First-principles data

Calculations on orthorhombic SrCdBiSb in No. 62 with r2SCAN yield a formation energy from the elements of -0.7 eV per atom. With r2SCAN, we obtain for cubic NaLaRuH6 in No. 216 a formation energy from the elements of -0.6 eV per atom.